Calculated properties

When a short-circuited W(110)/Hf0.5Zr0.5O2(001)/W(110) capacitor with a polar Pca2_1 film (8 cation planes thick, ordered alloy, bcc W strained to fit the film, abrupt single-domain model, polarization counted from cubic fluorite, with Ti in place of the metal of the electrode's first plane at its top interface, polarized toward the top interface, at the interface that the polarization points away from) is calculated with r²SCAN+rVV10 (remark: not checked against measurements), the density of atomic contacts across the interface between film-side Hf and electrode-side W is 15.1 per nm², the minimum distance between Hf in the film and W in the electrode is 2.92 angstrom and the mean interfacial bond length between film Hf and electrode W is 3.48 angstrom.